Crystal	Space group	Case	Functional	Remark	Result
2H-SiC	P63mc	started as wurtzite	DFT-PBE	doubtful: it includes the strain energy of another functional's geometry	relative energy E_rel (reference: P3m1 structure) 3.89 meV/atom
In2GaAl3N6	Cm, No. 8	-	MACE-MPA-0+D3(BJ) (machine-learned potential)	-	E_f -0.85 eV atom⁻¹
Si2CGe	I-42d	-	DFT (LDA)	without LO-TO splitting	highest-frequency Γ mode without LO–TO splitting 713 cm^-1
Li4Cd2SnGeS8	Pm, No. 6	pressure: 2 GPa	MACE-MPA-0 (machine-learned potential)	-	average volume per atom 21.6 Å³ per atom